Calculated properties

amorphous SiO2 after drying, with 1.4 free OH/nm² and exposed, strained Si centers, C atom (bonded to 2 C and S) of intact adsorbed PhSH, adsorbed at an areal density of 0.69/nm² by r2SCAN ΔSCF on r2SCAN+rVV10 geometries (remark: its lab check passed, but had no case like this; one small patch, and a learned potential made the glass; the surface is metastable, as it has a lower form) => carbon 1s ionisation energy referred to the adsorbate-free surface's vacuum level after calibration against a single measured line 291.74 eV
single adatom of Mo on Cu(100) with one quarter of its top-layer sites taken by Ir by transition-state theory on PBEsol with r2SCAN+rVV10's prefactor (remark: not checked against measurements; the adatom is metastable, as it's lower once it enters or rearranges the surface; functionals disagree on its spin; the added element's arrangement is assumed) => single-path hopping rate in the most favorable direction at 25 °C 0.0011 s⁻¹, single-path hopping rate in the most favorable direction at 100 °C 1.8 s⁻¹, single-path hopping rate in the most favorable direction at 250 °C 8600 s⁻¹, single-path hopping rate in the most favorable direction at 400 °C 940000 s⁻¹
In-Ga-Zn oxide (amorphous, 2:3:1 metal atomic ratio), O atom (bonded to 1 In and 2 Ga at 1.84 to 2.16 Å), sample 1, generated by quenching, no defect introduced by DFT-r2SCAN (remark: such values missed their lab check; a learned potential made the glass) => ¹⁷O NMR quadrupolar coupling parameter C_Q 4.74 MHz, quadrupolar asymmetry parameter η_Q 0.35
splitting of surface-bound MoOCl into surface-bound MoCl and one oxygen adatom on the (001) face of beta-Mo2N terminated by molybdenum and nitrogen by rev-vdW-DF2 => breaking Mo-O bond distance at the TS 2.82 Å, ν‡ (magnitude of the imaginary frequency, fixed slab) 60 cm-1, net Bader charge of the adsorbate at the transition state -1.08 e, ZPE(TS) − ZPE(reactant state) -0.03 eV
pristine RuAl (110) facet, surface Ru atom (bonded to 6 Al and 4 Ru, and to Cl of the adsorbate; level with the adsorbate-free surface's top heavy atom) beside intact adsorbed WOCl4, adsorbed at an areal density of 1.00/nm² by RPBE ΔSCF on r2SCAN+rVV10 geometries (remark: its lab check passed, but had no case like this; its calibration, in a metal, may not carry over; at best metastable, as a reacted form is lower) => Ru 3d5/2 core-level binding energy relative to E_F (calibrated against one experimental peak) 278.60 eV
monoclinic HfZrO4 [Pc], (Al_Zr–V_O) defect complex, polar orthorhombic phase, Hf and Zr in alternate (001) planes, charge +2, spin 1/2, on the O site with 2 Hf and 2 Zr at a mean 2.19 Å, about C1 symmetry, nucleus: Zr with 7 O at 2.04 to 2.29 Å, 3.69 Å from the atom with the most spin by DD-PBE0 on HSE06 geometries (remark: the isotropic part lacks core polarization) => ⁹¹Zr anisotropic hyperfine coupling constant b (A∥ = a + 2b) -0.25 MHz
the second transition state in the aqueous cleavage of the Si-O bond of Si(OH)3-OSi(OH)3 (a cluster model of SiO2) by OH⁻, 4 further explicit waters, etchant at 1 mol/L, associative path; at this point: Si-O breaks by ωB97M-V/SMD//B3LYP-D4 => Si-O Wiberg bond order (bond to the leaving group) 0.27, IAO net charge q(Si) of the central atom 1.88 e, leaving-oxygen IAO charge -1.05 e
near-surface outward diffusion of atomic F in the Si-terminated Mo3Si(110) slab, 1.5 F atoms/nm², from the lowest-energy site at a depth of 2.15–4.3 Å to the lowest-energy site within 2.15 Å below the surface by r2SCAN+rVV10 on rescaled rev-vdW-DF2 geometries (remark: not checked against measurements) => overall energy barrier without zero-point correction 0.52 eV
BN [F-43m], Fe on B's site by DFT-HSE06 (remark: less sure for a partly filled d or f shell; the host's gap may be too narrow; this method missed its lab check) => (0/1+) donor level above the valence band 1.46 eV, (0/1+) donor level below the conduction band 4.33 eV, (1-/0) acceptor level above the valence band 3.23 eV, (1-/0) acceptor level below the conduction band 2.56 eV
polar dissociation of an isolated IrF(CO) molecule to IrF⁻ and CO⁺ by electron impact by ωB97M-V//ωB97X-D3(BJ) (remark: not checked against measurements) => reaction threshold energy from thermochemistry at 0 K 15.16 eV
the reaction SiH3Br* → SiH2Br* + H* on Si-terminated TaSi2(10-12) by harmonic transition-state theory on rev-vdW-DF2 (remark: this method missed its lab check on barriers; it probably has a faster way to split) => log10 of the rate constant of the forward reaction in s⁻¹ at 200 °C 6.8, log10 of the rate constant of the forward reaction in s⁻¹ at 300 °C 7.6, log10 of the rate constant of the forward reaction in s⁻¹ at 400 °C 8.2, base-10 logarithm of the per-site reverse rate constant in s⁻¹ at 300 °C and unit coverages -0.7, log10 of the reaction probability per gas-surface collision at 300 °C -4.9
wurtzite Al0.75Sc0.25N with Mg on 8.33% of the cation sites and Si on 8.33% of the cation sites, stress-free, one quasi-random Al28Sc12Si4Mg4N48 cell, single domain by DFT-r2SCAN (remark: the same calculation in r2SCAN+rVV10 missed its lab check) => piezoelectric strain constant d33 14.6 pm/V, piezoelectric strain constant d31 -5.4 pm/V, piezoelectric strain constant d15 -2.6 pm/V, d33,f (clamped film, along c) 9.13 pm/V